First-principles data

hybrid DFT (HSE06) gives ordered Hf0.5Zr1.5Ge0.5Si0.5 [#5] an atomic volume of 19.4 Å³/atom. DFT-LDA gives Hf3ON [R3m] an atomic volume of 13.3 Å³/atom. optPBE-vdW predicts that ordered Ba1.5Sr0.5H3Br [#8] has an atomic volume of 21.2 Å³/atom. DFT (r2SCAN) predicts that Au2Mn [#139] has an atomic volume of 16.7 Å³/atom.